At the PBEsol on HSE06 geometries level, the Ti$_\text{Al}$-O$_\text{N}$ complex in AlN (charge -1, spin 3/2, about C1 symmetry, nucleus: Al with 4 N at 1.81 to 1.90 Å, 3.2 Å from the atom with the most spin) shows a ²⁷Al nuclear quadrupole coupling constant (NQCC) of -4.69 MHz and a net spin within the atom's Voronoi cell of 0.016 electrons.
According to HSE06, the Ge$_\text{Al}$-C$_\text{Al}$ complex in alpha-Al$_{2}$O$_{3}$ (charge -1, spin 1/2, about C3 symmetry, nucleus: Al with 6 O at 1.84 to 2.00 Å, 4.4 Å from the atom with the most spin, mean of 3 alike) (remark: this charge is never the stable one) has a ²⁷Al nuclear quadrupole coupling constant (NQCC) of 3.24 MHz, a quadrupole asymmetry parameter of 0.21, a net spin within the atom's Voronoi cell of 0.002 electrons, a PAW-sphere s spin population of the atom of 0.001 electrons and a p-orbital spin population in the atom's PAW sphere of 0.001 electrons.